Computed values

clean Cu(111) vs. methylated amorphous SiO2 as a proxy for SiOCH, with Si-CH3 and OH densities of 2.8 and 1.4 nm⁻², initial uptake of Si2Cl6 after the inhibitor (dimethylamino)trimethylsilane (100 Pa; a full layer wherever it stays), partial pressure of the precursor: 10 Pa; transition-state theory on rev-vdW-DF2//r2SCAN+rVV10 (no better than guessing on published processes) (remark: this method missed its lab check on sticking probabilities; first steps on ideal surfaces, not a film's selectivity; one patch of a glass that a learned potential made; the limits are for a further step that takes 1 s or no time; the slab may have a lower form; this approach missed its lab check on selectivity; uptake on Cu(111) may be too low; uptake on SiOCH may be too low); lower limit of log10 r_uptake(Cu(111)) − log10 r_uptake(SiOCH) at 550 °C 3.3; upper estimate of log10 of the uptake rate on Cu(111) relative to SiOCH at 550 °C 5.2